Computed values

According to r2SCAN, the lutetium cobalt carbide LuCoC (P42/mmc, #131) has a mass per unit volume of 9.54 g/cm³ and a total density of states (TDOS) at EF of 0.49 per eV per atom.
According to r2SCAN+U+rVV10, the sodium iron oxide Na2Fe3O6 (P-1, #2) has a mass per unit volume of 4.11 g/cm³ and an energy above the convex hull of competing phases of 47 meV/atom.
At the r2SCAN+rVV10 level, Rb2Ge5S11 (P1, #1) shows a mass per unit volume of 3.34 g/cm³, an energy above the convex hull of competing phases of 6 meV/atom and a crystal binding energy relative to isolated atoms of 3.75 eV/atom.
At the PBE level, K2RuCl6 (potassium hexachlororuthenate(IV)) (Fm-3m, #225) shows a mass per unit volume of 2.64 g/cm³, an energy above the convex hull of competing phases of -63 meV/atom, a crystal binding energy relative to isolated atoms of 3.15 eV/atom and a total density of states (TDOS) at EF of 0.86 per eV per atom. In the lab, it shows a density of 2.782 g/cm³.
According to PBE, the potassium vanadium oxide KV2O4 (C2/m, #12) has a mass per unit volume of 3.59 g/cm³, an energy above the convex hull of competing phases of 66 meV/atom, a crystal binding energy relative to isolated atoms of 5.67 eV/atom and a total density of states (TDOS) at EF of 0.66 per eV per atom.
At the r2SCAN+rVV10 level, PdSe2Br6 (P-1, #2) shows a mass per unit volume of 4.55 g/cm³, an energy above the convex hull of competing phases of 4 meV/atom and a crystal binding energy relative to isolated atoms of 2.32 eV/atom.
According to r2SCAN+rVV10, the rubidium gold chloride RbAuCl3 (I4/mmm, #139) has a mass per unit volume of 4.61 g/cm³, an energy above the convex hull of competing phases of 1 meV/atom and a crystal binding energy relative to isolated atoms of 2.97 eV/atom.
According to r2SCAN, the iron cobalt ruthenium germanide FeCoRuGe (F-43m, #216) has a mass per unit volume of 9.57 g/cm³, an energy above the convex hull of competing phases of 47 meV/atom, a crystal binding energy relative to isolated atoms of 5.09 eV/atom and a total density of states (TDOS) at EF of 0.22 per eV per atom.